Computed values

We ran DFT-PBEsol on Ag2YCaGe2 in P-3m1 and found that its calculated Eg is 0.00 eV.
When strontium peroxide in Cmcm ([100] axis strained uniaxially by -3%) is calculated with GAM, the ε(0) is 7.3.
When RbAsCl4 in C2 is calculated with DD-RSH-CAM, the calculated Eg is 5.83 eV.
We ran DFT-HSE06 on TiNb2 in P63/mmc (remark: doubtful: the cell and its end members may not have kept one structure) and found that its mixing energy relative to Ti and Nb in the P6/mmm structure is 12.55 meV per atom.
We ran rev-vdW-DF2 on BiTaNa2O6 in R3 (under biaxial strain of +1.6% in the (0001) plane) and found that its average volume per atom is 12.9 Å^3/atom.
We ran DFT-r2SCAN on chalcopyrite copper gallium telluride in I-42d (+3% strain along [100], no Poisson relaxation) and found that its min. optical phonon freq. at Γ (imag. as negative) is 60.94 1/cm.
We ran DFT-r2SCAN on AuSbS2 in P-1 and found that its bulk modulus B is 20 GPa.
We ran DFT-HSE06 on CdHgBe4S6 in P3m1 and found that its density ρ is 4.244 g/cm3, its average distance from each atom to its closest neighbor is 2.184 Å, its length of lattice vector a is 3.625 Å, its c lattice constant is 18.61 Å and its average distance from the Be site to its 4 nearest neighbors is 2.170 Å.